SCAN gives YAuGa in P63/mmc a volume of 20.4 Å³ per atom. WC gives Ta3B2S in P63/mmc a density of states within about 0.4 eV of the Fermi level of 0.333 states/eV per atom.